Calculated properties

compound  symmetry  case  functional  remark  result
MgPd₅Al₄  #123  -1% biaxial strain parallel to (100)  hybrid DFT (HSE06)  -  average DOS within approximately ±0.2 eV of the Fermi level 0.266 states/eV per atom
BSe  #194  -  DFT (LDA)  -  average DOS within approximately ±0.2 eV of the Fermi level 0.190 states/eV per atom; Fermi-surface average of v_F 10.48 10⁵ m/s; energy relative to the R3m phase 1119 meV/atom; modulus of rigidity (Hill average) 86.27 GPa; E_VRH 204.9 GPa; Poisson's ratio (Voigt–Reuss–Hill average) 0.187
NiAgRu₆  #10  -  AM05  -  average DOS within approximately ±0.2 eV of the Fermi level 0.967 states/eV per atom
FeCo₂Pd₅  #65  -  DFT (r2SCAN)  -  average DOS within approximately ±0.2 eV of the Fermi level 0.646 states/eV per atom; spin polarization around the Fermi energy -56.76 %; largest local magnetic moment (spin contribution) 3.441 μB
Rh4AgCu  Amm2  -  BLYP  -  average DOS within approximately ±0.2 eV of the Fermi level 1.695 states/eV per atom
TiV₂C₂  #71  -  DFT (LDA)  -  average DOS within approximately ±0.2 eV of the Fermi level 0.404 states/eV per atom
W₃Mo₃Ni₂  #99  under +4.5% shear between [001] and [110]  hybrid DFT (HSE06)  -  average DOS within approximately ±0.2 eV of the Fermi level 0.624 states/eV per atom; E_strain 12.23 meV/atom; shearing stress (τ) 6.289 GPa
TiAg₂Al  #123  -  DFT (LDA)  -  average DOS within approximately ±0.2 eV of the Fermi level 0.857 states/eV per atom; Fermi-surface average of v_F 4.303 10⁵ m/s; largest local magnetic moment (spin contribution) 0.000 μB
TaNbPd₆  #187  (112̄0) biaxial strain, ε_∥ = +2%, ε_⊥ = 0  BEEF-vdW  -  average DOS within approximately ±0.2 eV of the Fermi level 0.536 states/eV per atom
Nb₃W₄Mo  #123  uniaxial strain ∥ [110]: -3%  TPSS  -  average DOS within approximately ±0.2 eV of the Fermi level 0.473 states/eV per atom; E_strain 13.12 meV/atom; σ (uniaxial, tension positive) -8.480 GPa
V3Fe2Pt  P3m1  -  DFT (r2SCAN)  doubtful  average DOS within approximately ±0.2 eV of the Fermi level 1.052 states/eV per atom; spin polarization around the Fermi energy -18.91 %; largest local magnetic moment (spin contribution) 2.925 μB
MnRu  #221  -  PBEsol+SOC  -  average DOS within approximately ±0.2 eV of the Fermi level 0.648 states/eV per atom; largest local magnetic moment (spin contribution) 2.902 μB; magnitude of the largest atomic orbital magnetic moment 0.029 μB
Mo2CrRuN4  P3m1  -  rMS-RPBEl  -  average DOS within approximately ±0.2 eV of the Fermi level 0.629 states/eV per atom
BaYFe₂O₅  #123  -  DFT (LDA)  not the ground state  average DOS within approximately ±0.2 eV of the Fermi level 0.513 states/eV per atom; spin polarization around the Fermi energy -39.46 %; largest local magnetic moment (spin contribution) 3.043 μB
Mg₂Ni₃Si Laves phase  -  uniaxial [0001] strain of -3%, laterally clamped  MS2  -  average DOS within approximately ±0.2 eV of the Fermi level 0.351 states/eV per atom
HfW2CrN2  P4mm  on the lattice of TiW2CrN2  DFT (r2SCAN)  -  average DOS within approximately ±0.2 eV of the Fermi level 0.300 states/eV per atom
ZnSnBi2  P4/mmm  -  LAK  doubtful  average DOS within approximately ±0.2 eV of the Fermi level 0.501 states/eV per atom; Fermi-surface average of v_F 8.990 10⁵ m/s
BiSb2Te4  R-3m  -  LDA (VWN)  doubtful  average DOS within approximately ±0.2 eV of the Fermi level 0.566 states/eV per atom
LaFeCN  #129  at 5 GPa  OFR2  -  average DOS within approximately ±0.2 eV of the Fermi level 0.384 states/eV per atom
W₃TiC₂Ge₂  #156  using the Nb₃TiC₂Ge₂ cell parameters  rMS-RPBEl  -  average DOS within approximately ±0.2 eV of the Fermi level 0.405 states/eV per atom
CrPd₂Ag₆  #12  -  vdW-DF-C09  -  average DOS within approximately ±0.2 eV of the Fermi level 0.421 states/eV per atom; spin polarization around the Fermi energy 25.30 %; largest local magnetic moment (spin contribution) 3.740 μB
TaMoNiAl  #216  uniaxial strain ∥ [001]: -0.75%  hybrid DFT (HSE06)  -  average DOS within approximately ±0.2 eV of the Fermi level 0.053 states/eV per atom
Hf₃Fe₂Cu  #123  -  DFT (r2SCAN)  -  average DOS within approximately ±0.2 eV of the Fermi level 0.443 states/eV per atom
TaNbCo3Cu  R3m  -  DFT (PBEsol)  -  average DOS within approximately ±0.2 eV of the Fermi level 1.197 states/eV per atom
CrB-type NbB  Cmcm  +2.25% biaxial strain in the (001) plane  DFT (LDA)  -  average DOS within approximately ±0.2 eV of the Fermi level 0.271 states/eV per atom; Fermi-surface average of v_F 5.518 10⁵ m/s
In₃P₂Sb  #139  -  DFT (LDA)  -  average DOS within approximately ±0.2 eV of the Fermi level 0.537 states/eV per atom
FeCoNi₂  #139  -  AM05  -  average DOS within approximately ±0.2 eV of the Fermi level 0.729 states/eV per atom; Fermi-surface average of v_F 3.184 10⁵ m/s; spin polarization around the Fermi energy -57.22 %; largest local magnetic moment (spin contribution) 2.691 μB
ScIrCo₂  #123  -  v2-sregTM  doubtful: a missing or small moment may come from starting with too little spin, or none  average DOS within approximately ±0.2 eV of the Fermi level 1.285 states/eV per atom; Fermi-surface average of v_F 2.881 10⁵ m/s
CaZnGe  #194  -  DFT (r2SCAN)  -  average DOS within approximately ±0.2 eV of the Fermi level 0.189 states/eV per atom
Ta₅WCo₄  #123  -  DFT (r2SCAN)  doubtful: a missing or small moment may come from starting with too little spin, or none  average DOS within approximately ±0.2 eV of the Fermi level 1.059 states/eV per atom
Au₂CuSn₄  #12  (010) biaxial strain, ε_∥ = +4.5%, ε_⊥ = 0  DFT (PBEsol)  -  average DOS within approximately ±0.2 eV of the Fermi level 0.394 states/eV per atom; mean biaxial stress (tension positive) 5.680 GPa
PdSn₃  #59  -1% biaxial strain parallel to (001)  DFT (r2SCAN)  doubtful: the k-mesh, or the interpolation on it, may be too coarse  average DOS within approximately ±0.2 eV of the Fermi level 0.447 states/eV per atom